Computed values

Formula	System	Method	Remark	ΔG_TS1 referenced to the separate reactants (Al–Cl bond making and H transfer, T = 25 °C) [kJ/mol]	Gibbs free energy of the intermediate (bond intact, new non-water ligand on the metal) relative to the separated reactants at 25 °C [kJ/mol]	Relative Gibbs energy of the post-reaction complex (25 °C, separated reactants as zero) [kJ/mol]
the aqueous cleavage of the Al-O bond of Al(OH)2(H2O)-OAl(OH)2(H2O) (a cluster model of Al2O3) by HCl	3 further explicit waters, etchant at 1 mol/L, its parts already together, a path on which the metal first binds the new group	r2SCAN-D4/SMD//B3LYP-D4	this method missed its lab check; includes the metal's uptake of water; the metal may hold too few waters; forms with a further bridge, which can be much lower, were left out	-33.5	-39.4	-24.2